First-principles data

r2SCAN + spin-orbit coupling predicts that TlBa2O3Br (space group P4/nmm) has a magnitude of the valence-band spin splitting of 0.00 meV, a spin-splitting parameter α of the valence band of 0.00 eV Å, a conduction band spin-splitting energy of 0.00 meV and a conduction-band spin-splitting coefficient α of 0.00 eV Å.
r2SCAN + spin-orbit coupling gives NaYRuH6 (space group F-43m) a magnitude of the valence-band spin splitting of 80 meV, a conduction band spin-splitting energy of 0.00 meV and a conduction-band spin-splitting coefficient α of 0.07 eV Å.
r2SCAN + spin-orbit coupling gives ZnBeSi₂O₆ (space group Ibam) a magnitude of the valence-band spin splitting of 0.00 meV, a spin-splitting parameter α of the valence band of 0.00 eV Å, a conduction band spin-splitting energy of 0.00 meV and a conduction-band spin-splitting coefficient α of 0.00 eV Å.
r2SCAN + spin-orbit coupling gives TlScMo₂O₈ (space group P3̄m1) a magnitude of the valence-band spin splitting of 0.00 meV, a spin-splitting parameter α of the valence band of 0.00 eV Å, a conduction band spin-splitting energy of 0.00 meV and a conduction-band spin-splitting coefficient α of 0.00 eV Å.
r2SCAN + spin-orbit coupling predicts that Li₄B₉S₉ (space group P1̄) has a magnitude of the valence-band spin splitting of 0.00 meV, a spin-splitting parameter α of the valence band of 0.00 eV Å, a conduction band spin-splitting energy of 0.00 meV and a conduction-band spin-splitting coefficient α of 0.00 eV Å.
r2SCAN + spin-orbit coupling predicts that C₆H₁₅Cu₆NS₅ (space group P1̄) has a magnitude of the valence-band spin splitting of 0.00 meV, a spin-splitting parameter α of the valence band of 0.00 eV Å, a conduction band spin-splitting energy of 0.00 meV and a conduction-band spin-splitting coefficient α of 0.00 eV Å.
r2SCAN + spin-orbit coupling predicts that C₂₂H₁₂N₂ (space group P2₁/c) has a magnitude of the valence-band spin splitting of 0.00 meV, a spin-splitting parameter α of the valence band of 0.00 eV Å, a conduction band spin-splitting energy of 0.00 meV and a conduction-band spin-splitting coefficient α of 0.00 eV Å.
r2SCAN + spin-orbit coupling gives Ba₂MgIn₂As₄ (space group C2/m) a magnitude of the valence-band spin splitting of 0.00 meV, a spin-splitting parameter α of the valence band of 0.00 eV Å, a conduction band spin-splitting energy of 0.00 meV and a conduction-band spin-splitting coefficient α of 0.00 eV Å.
r2SCAN + spin-orbit coupling gives Cs₂BeH₄ (space group Pnma) a magnitude of the valence-band spin splitting of 0.00 meV, a spin-splitting parameter α of the valence band of 0.00 eV Å, a conduction band spin-splitting energy of 0.00 meV and a conduction-band spin-splitting coefficient α of 0.00 eV Å.
r2SCAN + spin-orbit coupling predicts that C14H12N2O6 (space group P21/c) has a magnitude of the valence-band spin splitting of 0.00 meV, a spin-splitting parameter α of the valence band of 0.00 eV Å, a conduction band spin-splitting energy of 0.00 meV and a conduction-band spin-splitting coefficient α of 0.00 eV Å.
r2SCAN + spin-orbit coupling predicts that Ca2SF2 (space group P-3m1) has a magnitude of the valence-band spin splitting of 0.00 meV, a spin-splitting parameter α of the valence band of 0.00 eV Å, a conduction band spin-splitting energy of 0.00 meV and a conduction-band spin-splitting coefficient α of 0.00 eV Å.
r2SCAN + spin-orbit coupling gives C₂₁H₁₄O₅ (space group P1̄) a magnitude of the valence-band spin splitting of 0.00 meV, a spin-splitting parameter α of the valence band of 0.00 eV Å, a conduction band spin-splitting energy of 0.00 meV and a conduction-band spin-splitting coefficient α of 0.00 eV Å.
r2SCAN + spin-orbit coupling gives NbPS₆ (space group I4₁/acd) a magnitude of the valence-band spin splitting of 0.00 meV, a spin-splitting parameter α of the valence band of 0.00 eV Å, a conduction band spin-splitting energy of 0.00 meV and a conduction-band spin-splitting coefficient α of 0.00 eV Å.
r2SCAN + spin-orbit coupling gives Rb₂SnI₃Br (space group Immm) a magnitude of the valence-band spin splitting of 0.00 meV, a spin-splitting parameter α of the valence band of 0.00 eV Å, a conduction band spin-splitting energy of 0.00 meV and a conduction-band spin-splitting coefficient α of 0.00 eV Å.
r2SCAN + spin-orbit coupling predicts that NaTlZrF₆ (space group P3̄1c) has a magnitude of the valence-band spin splitting of 0.00 meV, a spin-splitting parameter α of the valence band of 0.00 eV Å, a conduction band spin-splitting energy of 0.00 meV and a conduction-band spin-splitting coefficient α of 0.00 eV Å.
r2SCAN + spin-orbit coupling gives SnCl4·8H2O (space group C2/c) a magnitude of the valence-band spin splitting of 0.00 meV, a spin-splitting parameter α of the valence band of 0.00 eV Å, a conduction band spin-splitting energy of 0.00 meV and a conduction-band spin-splitting coefficient α of 0.00 eV Å.